Calculations on Sr2RhZn (Pnma, #62) with DFT (r2SCAN) yield a density of 5.05 g/cm^3, a decomposition energy ΔE_d (compound minus competing phases) of 34 meV atom⁻¹, an E_coh of 2.96 eV atom⁻¹ and a total DOS at the Fermi energy of 0.44 per eV per atom.